DFT results

cubic Ir2ZrSc [Fm-3m, no. 225] by HSE06 → density of states within about 0.2 eV of the Fermi energy 0.663 states/eV per atom, ⟨v_F⟩ 5.197 10⁵ m/s
tetragonal Zr2BaNaO6 [P4/mmm, no. 123], on the lattice of NaBaNb2O6 by r2SCAN+SOC → density of states within about 0.2 eV of the Fermi energy 0.652 states/eV per atom